Calculated properties

PBEsol run on cubic CoRh3Si8 (cobalt rhodium silicide) (Pm-3m) finished: DOS near EF (about ±0.4 eV) = 0.317 states/eV per atom, highest Γ-point phonon frequency of the simulation cell = 388.8 1/cm
AM05 run on tetragonal VTiTaO6 (vanadium titanium tantalum oxide) (P4_2nm) (remark: doubtful: it includes the strain energy of another functional's geometry) finished: formation enthalpy = -2.8 eV per atom